First-principles data

## PtSe3TeTi [No. 156], Sb_{Pt} center, 1 out of 4
rVV10 results
average DOS within approximately ±0.4 eV of the Fermi level: 0.570 states/eV per atom

## BaPdSr3 [No. 221]
r2SCAN meta-GGA results
average DOS within approximately ±0.4 eV of the Fermi level: 0.816 states/eV per atom

## Se2Ta5, V_{Ta}^{0} center (next to 14 Ta) in a sheet, supercell of 28 atoms
AM05 results
average DOS within approximately ±0.4 eV of the Fermi level: 0.735 states/eV per atom

## MoNbP3Ta [No. 38]
HSE12s results
average DOS within approximately ±0.4 eV of the Fermi level: 0.240 states/eV per atom

## MnNi2Zn [No. 225], V_{Zn}^{0} center, supercell of 32 atoms
DFT (PBEsol) results
average DOS within approximately ±0.4 eV of the Fermi level: 0.600 states/eV per atom
DOS spin polarization near E_F: -16.85 %
M_tot per cell: 34.78 Bohr magnetons
largest atomic spin magnetic moment: 3.376 Bohr magnetons

## HfNb2O8Ti [No. 6], Se_{O} center (site 4 of 8), 1 out of 16
SOGGA11 results
average DOS within approximately ±0.4 eV of the Fermi level: 0.173 states/eV per atom

## BaCuGe3 [No. 107], K_{Ba} center, 1 out of 5
HSE06 hybrid DFT results
average DOS within approximately ±0.4 eV of the Fermi level: 0.224 states/eV per atom

## Ge2SiTi6 [No. 157], Sb_{Si} center, 1 out of 6
DFT (PBEsol) results
average DOS within approximately ±0.4 eV of the Fermi level: 0.706 states/eV per atom

## CuMgY [No. 57], Al_{Mg} center, 1 out of 8
HSE06 hybrid DFT results
average DOS within approximately ±0.4 eV of the Fermi level: 0.533 states/eV per atom

## CaSi3 [No. 139]
r2SCAN+rVV10 results
average DOS within approximately ±0.4 eV of the Fermi level: 0.318 states/eV per atom

## Ag4Mg6Y [No. 187], Mn_{Mg} center (13-fold site), 1 out of 18
r2SCAN meta-GGA results
average DOS within approximately ±0.4 eV of the Fermi level: 0.419 states/eV per atom
DOS spin polarization near E_F: -4.80 %
M_tot per cell: 4.343 Bohr magnetons
largest atomic spin magnetic moment: 4.451 Bohr magnetons

## AuGaZn4 [No. 123], Ge_{Ga} center, 1 out of 4
r2SCAN-L results
average DOS within approximately ±0.4 eV of the Fermi level: 0.248 states/eV per atom

## L12 AgPt3 [No. 221]
r2SCAN+SOC results
average DOS within approximately ±0.4 eV of the Fermi level: 0.851 states/eV per atom

## Au4BaCa2In4Sr [No. 12]
DFT (PBEsol) results
average DOS within approximately ±0.4 eV of the Fermi level: 0.584 states/eV per atom
energy relative to the composition-weighted average of SrCaAu2In2 and BaCaAu2In2 in their P-3m1 forms: 1.980 meV atom⁻¹

## AgPt3Sc4 [No. 166], Ta_{Sc} center (8-fold site), 1 out of 16
HISS results
average DOS within approximately ±0.4 eV of the Fermi level: 0.460 states/eV per atom

## Ge2NiSr [No. 10], Ni_{Ge}^{0} center (site 2 of 3), supercell of 32 atoms
HSE06 hybrid DFT results
average DOS within approximately ±0.4 eV of the Fermi level: 0.346 states/eV per atom

## CrIr2Rh [No. 38]
r2SCAN+rVV10 results
average DOS within approximately ±0.4 eV of the Fermi level: 0.893 states/eV per atom
DOS spin polarization near E_F: 29.90 %
largest atomic spin magnetic moment: 2.348 Bohr magnetons

## NiPt4 [No. 87], O_{i}^{0} center, supercell of 30 atoms
DFT (PBEsol) results
average DOS within approximately ±0.4 eV of the Fermi level: 1.494 states/eV per atom
DOS spin polarization near E_F: -13.67 %
M_tot per cell: 6.068 Bohr magnetons
largest atomic spin magnetic moment: 0.577 Bohr magnetons

## Hf2N2Zr [No. 160], V_{Hf}^{0} center (site 2 of 2), supercell of 35 atoms
OFR2 results
remark: doubtful: the average over energy may be far from the value at the Fermi level itself, and can even change the other way
average DOS within approximately ±0.4 eV of the Fermi level: 0.526 states/eV per atom

## Ca2Cu3Zn [No. 69], V_{Zn}^{0} center, supercell of 36 atoms
BEEF-vdW results
average DOS within approximately ±0.4 eV of the Fermi level: 0.459 states/eV per atom

## O6PtRa2Sc [No. 225]
optB86b-vdW results
average DOS within approximately ±0.4 eV of the Fermi level: 0.553 states/eV per atom

## Bi3Y4 [No. 220], Bi_{i}^{0} center, supercell of 28 atoms
TM results
average DOS within approximately ±0.4 eV of the Fermi level: 0.799 states/eV per atom

## AgMg4Y5 [No. 123], Hf_{Y} center (site 3 of 3), 1 out of 20
optB88-vdW results
average DOS within approximately ±0.4 eV of the Fermi level: 1.056 states/eV per atom

## RuV8 [No. 139]
HSE12s results
average DOS within approximately ±0.4 eV of the Fermi level: 1.001 states/eV per atom